First-principles data

Mg6S5Se (C2/m), As substituting for S (site 2 of 3), 1 in 20 by PBEsol+D3 -> total spin moment m_s of the cell 1 μ_B, maximum local spin moment 0.449 μ_B
orthorhombic selenium(IV) oxide (SeO2) (P2_12_12_1, No. 19), substitutional antimony impurity at the selenium site (SbSe), 1 in 8 by r2SCAN+D3(BJ) -> calculated largest E_g near the Fermi energy 2.507 eV, calculated highest occupied to lowest unoccupied eigenvalue gap 0.630 eV